Formula & Space group & Method & Minimum energy spacing between the highest and second-highest valence bands near the band edge [eV] & Effective hole mass m$_h$* along the direction of smallest mass [m₀] & m$_h$* along the heaviest direction [m₀] & Energy separation between the VBM and the opposite-spin valence band edge [eV] & Energy separation between the highest and second-highest valence bands at the VBM k-point [eV] \\
\hline
ScInSe3 & Cmc21 & r2SCAN+rVV10 & 0.15 & 0.27 & 2.04 & 0.00 & 0.23 \\